DFT results

rSCAN run on Be2Se5Zn3 (space group R3m, no. 160) (remark: doubtful: it includes the strain energy of another functional's geometry) finished: formation energy per atom = -0.84 eV per atom
rSCAN run on RbKPtC2 (space group P3m1) finished: formation energy per atom = -0.18 eV per atom
DFT (r2SCAN) run on Ge3Si11 (space group R3m, no. 160), uniaxial strain ∥ [1-100]: +1.6% finished: lowest zone-centre optic mode frequency (negative when imaginary) = 55.70 cm⁻¹
Hartree-Fock run on BBrCd2ClO3Tl (space group R3, no. 146) finished: computed minimum direct band gap = 11.03 eV
hybrid DFT (HSE06) run on InOSc3 (space group Pm-3m, no. 221) finished: DOS within ~0.2 eV of EF = 0.496 states/eV per atom
DFT (PBEsol) run on Ca4ClF7 (space group Pm) finished: formation energy per atom = -3.68 eV per atom
DFT (r2SCAN) run on GePt2SiTi2 (space group R3m, no. 160), uniaxial strain ∥ [0001]: -1.5% finished: strain energy = 2.990 meV per atom, uniaxial stress (tension positive) = -3.681 GPa
optB86b-vdW run on GeKO3 (space group P4mm, no. 99), same cell size and shape as KSnO3 finished: computed band gap = 0.00 eV